Formula, System, Theory, Remark, Result
amorphous SiO2 with 4.1 OH/nm², "bis(cyclopentadienyl)cobalt adsorbed, lateral cell area: 1.45 nm²", r2SCAN+rVV10, one patch of a glass that a learned potential made; the slab has a lower form, "supercell dipole moment change due to adsorption, positive when the positive end points to the vacuum 0.08 e Å; vibrational zero-point term in the adsorption energy 0.06 eV; entropy of adsorption in the harmonic approximation at 250 °C and 1 bar -173 J/(mol K)"
gas-phase dissociative ionization e⁻ + In(EtCp)Me2 → In(EtCp)Me⁺ + CH3 + 2 e⁻, -, B2GP-PLYP-D3(BJ)//ωB97X-D3(BJ), not checked against measurements, thermochemical reaction threshold ΔE(0 K) 8.14 eV
GeH3⁺ + NiPr2 + 2e⁻ channel in electron ionization of gas-phase GeH3(NiPr2), -, r2SCAN-D4//ωB97X-D3(BJ), not checked against measurements, thermochemical reaction threshold ΔE(0 K) 10.77 eV
non-crystalline In–Ga–Zn oxide with [In]:[Ga]:[Zn] = 3:1:1, "In atom (neighbours O at 2.05, 2.09, 2.23, 2.23, 2.27 and 2.47 Å; nearest metal Ga at 3.23 Å), pristine, quenched model 4", LAK ΔSCF on r2SCAN geometries, not checked against measurements; a learned potential made the glass, indium 3d core-level binding energy minus its mean value in the film without defects -0.05 eV
"HfO2 (polar orthorhombic, Pca2_1) co-doped with La on 3.12% and Sc on 3.12% of cation sites, with charge-compensating vacancies on 1.56% of the O sublattice", "0 GPa, Hf30LaScO63 quasirandom supercell, single configuration", r2SCAN, not checked against measurements, a-axis lattice constant 5.256 Å; unit-cell dimension along the b axis 5.037 Å; cell length c 5.082 Å
hydrogen interstitial defect in amorphous In-Ga-Zn oxide of metal composition In:Ga:Zn = 2:1:1, "total charge +1, hydroxyl with metal–O distances 2.04 Å (Zn), 2.14 Å (In), 2.18 Å (Ga), H lying 1.53 Å from the nearest other O", r2SCAN, a learned potential made the glass; this method's wavenumbers just missed their lab check, harmonic O-H stretching frequency 2594 cm^-1; length of the O–H bond 1.022 Å; QB(H) 0.62 e
amorphous TiO2 with 4.1 OH/nm², "reaction O-H* + MoO2Cl2 → O-MoO2Cl* + HCl at a full inhibitor layer of acetylacetone (enol) (bound by Hacac + OH* → C5H7O2* + H2O; 2.0 per nm²), less one molecule per cell,, lateral cell area: 1.46 nm²", rev-vdW-DF2//r2SCAN+rVV10, "not checked against measurements; from a constrained structure, not a true saddle; one patch of a glass that a learned potential made", "transition-state level, with the zero of energy at the separated reactants -0.24 eV; ETS − EIS, with the adsorbed state as initial state (IS) 0.65 eV; TS energy on the inhibited surface relative to that on the uninhibited surface, each at its best site 0.38 eV"
the reaction SiCl2* → SiCl* + Cl* on Ni/Si-terminated NiSi(111) precovered with 3.5 Cl per nm², 1.16 nm² cell, rev-vdW-DF2, not checked against measurements, "reaction energy relative to isolated adsorbed species, without coadsorbate interactions -0.57 eV"